Calculated properties

* C substituting for O, with extra H, close to the interface of amorphous Al₂O₃ with bixbyite-type In₂O₃(001), 2.5 Å inside the bixbyite In₂O₃ layer, measured from interface 1: HISS (remark: one site in one model; a metastable level in HSE06; the passivant doesn't stay bonded at the defect; includes a wider rearrangement of the stack; an unsure charge correction; its depth differs with its charge; the same calculation in HSE06 missed its lab check) +7/+5 transition level above the VBM of bixbyite In₂O₃ 3.47 eV